- SiO2 on Si(001) under 1.5% biaxial tension, Si atom (bonded to 4 O at 1.62 to 1.63 Å; 5.8 Å into the amorphous SiO2 from the interface) in a stack: HSE06 (remark: one small model of the interface) q_IAO(Si) in the ground state 1.85 e